At the DFT-LDA level, monoclinic Tl3AsSe2S in #8 shows a maximum phonon frequency at Γ (simulation cell) of 332.8 1/cm.
According to SevenNet-0 (machine-learned potential), monoclinic CaMgNbN3 in #5 has a maximum phonon frequency at Γ (simulation cell) of 759.1 1/cm.
According to CHGNet 0.3.0 (machine-learned potential), cubic BaPbUCoO6 in #216 has a maximum phonon frequency at Γ (simulation cell) of 693.1 1/cm.
At the DFT-LDA level, rhombohedral GeSb3 in #166 shows a maximum phonon frequency at Γ (simulation cell) of 156.6 1/cm.
According to SevenNet-0 (machine-learned potential), orthorhombic Ca4MgTe3S2 in #44 has a maximum phonon frequency at Γ (simulation cell) of 273.1 1/cm.
According to DFT (PBEsol), orthorhombic Cs2KLi3Se3O12 in #44 has a maximum phonon frequency at Γ (simulation cell) of 932.2 1/cm.
According to DFT (PBEsol), cubic Na4BrCl3 in #221 has a maximum phonon frequency at Γ (simulation cell) of 196.5 1/cm and a formation energy referenced to the Fm-3m phases of NaCl and NaBr of 9.266 meV atom⁻¹.
At the DFT (PBEsol) level, Rb3TcO4 in I-42m shows a maximum phonon frequency at Γ (simulation cell) of 786.7 1/cm.
According to DFT-LDA, MoWO6 in P4mm has a maximum phonon frequency at Γ (simulation cell) of 1039 1/cm.
At the PET-OMat-S (machine-learned potential) level, cubic Hf4NiPd7Sn4 in #215 shows a maximum phonon frequency at Γ (simulation cell) of 168.2 1/cm.
At the PET-OMAD-S (machine-learned potential) level, TiV3N2 in Imma shows a maximum phonon frequency at Γ (simulation cell) of 722.9 1/cm.
According to SevenNet-0 (machine-learned potential), tetragonal TiNb5W2Co4 in #139 has a maximum phonon frequency at Γ (simulation cell) of 189.8 1/cm and a formation energy referenced to the P4/mmm phases of Ti3WCo2 and Nb3WCo2 of 3.549 meV atom⁻¹.
According to MACE-MPA-0 (machine-learned potential), Sc3Cu2AgSe6 in P-31m has a maximum phonon frequency at Γ (simulation cell) of 234.5 1/cm.
At the DFT-LDA level, orthorhombic Cs4F3Br in #47 shows a maximum phonon frequency at Γ (simulation cell) of 226.0 1/cm.
At the SevenNet-0 (machine-learned potential) level, orthorhombic Ba4Al4P4ON in #65 shows a maximum phonon frequency at Γ (simulation cell) of 373.2 1/cm and a formation energy referenced to the I4/mmm phases of Ba2Al2P2O and Ba2Al2P2N of -8.151 meV atom⁻¹.
According to CHGNet 0.3.0 (machine-learned potential), monoclinic SrCaCr2O8 in #12 has a maximum phonon frequency at Γ (simulation cell) of 846.7 1/cm and a formation energy referenced to the Imma phases of CaCrO4 and SrCrO4 of 1.549 meV atom⁻¹.
According to SevenNet-l3i5 (machine-learned potential), orthorhombic LaNdNi4Ge2Sb2 in #74 has a maximum phonon frequency at Γ (simulation cell) of 247.0 1/cm and a formation energy referenced to the P4/nmm phases of LaNi2GeSb and NdNi2GeSb of -0.404 meV atom⁻¹.
At the MACE-MPA-0 (machine-learned potential) level, orthorhombic Er4Co4BC3 in #69 shows a maximum phonon frequency at Γ (simulation cell) of 948.6 1/cm.
At the PET-OMat-S (machine-learned potential) level, orthorhombic AgCu2AlIn3 in #38 shows a maximum phonon frequency at Γ (simulation cell) of 204.4 1/cm.
According to SevenNet-l3i5 (machine-learned potential), NiAg5Au2In16 in I222 has a maximum phonon frequency at Γ (simulation cell) of 124.4 1/cm and a formation energy referenced to the Ibam phases of Ag3AuIn8 and Ni3AuIn8 of 0.318 meV atom⁻¹.
According to DFT (PBEsol), TiTa2Nb3Ge3 in R3 has a maximum phonon frequency at Γ (simulation cell) of 279.6 1/cm.
According to PET-OMat-S+D3(BJ) (machine-learned potential), orthorhombic Cd3ZnSTeSe2 in #38 has a maximum phonon frequency at Γ (simulation cell) of 241.3 1/cm and a formation energy referenced to the Amm2 phases of Cd3ZnSTe3 and Cd3ZnSSe3 of 24.07 meV atom⁻¹.
According to EAM (force field), Ag3Au5Al6 in Amm2 has a maximum phonon frequency at Γ (simulation cell) of 235.4 1/cm and a formation energy referenced to the I4/mmm phases of Au4Al3 and Ag4Al3 of 0.170 meV atom⁻¹.
According to PET-MAD-S 1.6 (machine-learned potential), AgBC4PN3 in R3m has a maximum phonon frequency at Γ (simulation cell) of 2157 1/cm.
At the MACE-MPA-0 (machine-learned potential) level, orthorhombic Cs2TaBrCl3I2 in #42 shows a maximum phonon frequency at Γ (simulation cell) of 281.6 1/cm and a formation energy referenced to the I4/mmm phases of Cs2TaCl4I2 and Cs2TaBr4I2 of -2.643 meV atom⁻¹.
At the SOGGA level, tetragonal CaMgW2O8 in #82 shows a maximum phonon frequency at Γ (simulation cell) of 899.0 1/cm.
At the SevenNet-0 (machine-learned potential) level, monoclinic Pd3Te2Se2 in #8 shows a maximum phonon frequency at Γ (simulation cell) of 157.7 1/cm and a formation energy referenced to the C2/m phases of Pd3Te4 and Pd3Se4 of -8.299 meV atom⁻¹.
According to PET-OMat-S (machine-learned potential), Au2HgSiSTe2Se in Cm has a maximum phonon frequency at Γ (simulation cell) of 466.0 1/cm.
According to MACE-MPA-0 (machine-learned potential), tetragonal MgLaInSiO6 in #82 has a maximum phonon frequency at Γ (simulation cell) of 728.2 1/cm.
At the r2SCAN+D3(BJ)-ATM level, tetragonal Sc3AlAs4S16 in #82 shows a maximum phonon frequency at Γ (simulation cell) of 470.5 1/cm.
At the WC level, monoclinic Cs2TlH3F6 in #12 shows a maximum phonon frequency at Γ (simulation cell) of 1784 1/cm and a formation energy referenced to the R-3m phases of CsHF2 and TlHF2 of -0.162 meV atom⁻¹.
At the PET-OMat-S (machine-learned potential) level, orthorhombic SrCaAg4Ge2S8 in #16 shows a maximum phonon frequency at Γ (simulation cell) of 373.1 1/cm and a formation energy referenced to the I222 phases of SrAg2GeS4 and CaAg2GeS4 of 3.650 meV atom⁻¹.